First-principles data

formula; theory; hole effective mass mh* harmonically averaged over directions [mₑ]
CuPt-ordered Ga0.5Al0.5As; PBE+D3(BJ); 0.227